Computed values

Within PW6B95-D3(BJ)//ωB97X-D3(BJ), the pre-reaction complex of the gas-phase protonolysis V(N(CH₃)₂)4 + CH₃OH → V(N(CH₃)₂)3(CH₃O) + HN(CH₃)₂ (multiplicity = 2) (remark: not checked against measurements) is found to have an enthalpy at 298 K with respect to the infinitely separated reactants of -20.8 kJ/mol.
Within ωB97M-V//ωB97X-D3(BJ), the entrance-channel complex of the protolysis ScBr₃(g) + CH₃CH(CH₃)OH(g) → Sc(CH₃CH(CH₃)O)Br₂(g) + HBr(g) (calculated as a singlet) (remark: not checked against measurements) is found to have an enthalpy at 298 K with respect to the infinitely separated reactants of -155.2 kJ/mol.
Within r²SCAN-D4//ωB97X-D3(BJ), the reactant complex of the gas-phase ligand exchange PtH2(CH3)Cp + AlH3 → PtH3Cp + AlH2(CH3) (calculated as a singlet) (remark: not checked against measurements) is found to have an enthalpy at 298 K with respect to the infinitely separated reactants of -57.3 kJ/mol.
Within ωB97M-V//ωB97X-D3(BJ), the reactant complex of the gas-phase abstraction Ru(cymene)(chd) + CH3 → Ru(cyclo[C(CH(CH3)2)CHCHC(CH2)CHCH])(chd) + CH4 (doublet; chd: 1,3-cyclohexadiene, cymene: p-cymene) (remark: not checked against measurements) is found to have an enthalpy at 298 K with respect to the infinitely separated reactants of -4.9 kJ/mol.
Within r²SCAN-D4//ωB97X-D3(BJ), the post-reaction complex for the gas-phase ligand metathesis WH₃Cl₂ + SiH₄ → WH₄Cl + SiH₃Cl (multiplicity = 2) (remark: not checked against measurements; strong spin-orbit coupling is left out) is found to have an enthalpy at 298 K with respect to the infinitely separated reactants of -27.0 kJ/mol.
the pre-reaction complex of the gas-phase protolysis W(NH₂)F₅ + NH₃ → W(NH₂)₂F₄ + HF (calculated as a singlet) was studied in ωB97M-V//ωB97X-D3(BJ) (remark: not checked against measurements), where its enthalpy at 298 K with respect to the infinitely separated reactants equals -61.8 kJ/mol.
Within PW6B95-D3(BJ)//ωB97X-D3(BJ), the product complex of the gas-phase protolysis Ta((CH3)3CN)(N(CH3)2)3 + N2H4 → Ta((CH3)3CN)(N(CH3)2)2(NH2NH) + HN(CH3)2 (singlet) (remark: not checked against measurements) is found to have an enthalpy at 298 K with respect to the infinitely separated reactants of -68.3 kJ/mol.
Within ωB97M-V//ωB97X-D3(BJ), the reactant complex of the gas-phase abstraction Ru(cod)(CO)3 + Cl → Ru(cyclo[CH2CH2CHCHCH2CHCHCH])(CO)3 + HCl (doublet; cod: 1,5-cyclooctadiene) (remark: not checked against measurements) is found to have an enthalpy at 298 K with respect to the infinitely separated reactants of -169.4 kJ/mol.
the pre-reaction complex of the gas-phase protolysis WO(OH)F₃ + H₂O → WO(OH)₂F₂ + HF (calculated as a singlet) was studied in PBE0-D3(BJ)//ωB97X-D3(BJ) (remark: not checked against measurements), where its enthalpy at 298 K with respect to the infinitely separated reactants equals -69.3 kJ/mol.
Within PBE0-D3(BJ)//ωB97X-D3(BJ), the reactant complex of the gas-phase ligand exchange MoHCp(CO)3 + AlCl3 → MoCpCl(CO)3 + AlHCl2 (calculated as a singlet) (remark: not checked against measurements) is found to have an enthalpy at 298 K with respect to the infinitely separated reactants of -71.1 kJ/mol.
Within ωB97M-V//ωB97X-D3(BJ), the reactant complex of the gas-phase abstraction Ir(Me-amd)(CO)2 + CH3 → Ir(CH3NC(CH3)NCH2)(CO)2 + CH4 (doublet; Me-amd: N,N'-dimethylacetamidinate) (remark: not checked against measurements) is found to have an enthalpy at 298 K with respect to the infinitely separated reactants of -6.6 kJ/mol.
Within ωB97M-V//ωB97X-D3(BJ), the product complex of the gas-phase abstraction Cu(acac)2 + O → Cu(CH3C(O)CHC(CH2)O)(acac) + OH (quartet; acac: acetylacetonate) (remark: not checked against measurements) is found to have an enthalpy at 298 K with respect to the infinitely separated reactants of -68.6 kJ/mol.